{"compound": "AlOs", "space_group": "Pm3̄m", "system": "iron diffusing by the vacancy mechanism, substitutional on the Os site, paired with V_Os", "method": "optB86b-vdW on r2SCAN geometries", "remark": "not checked against measurements", "solute–vacancy binding energy (positive = attractive) [eV]": 0.08}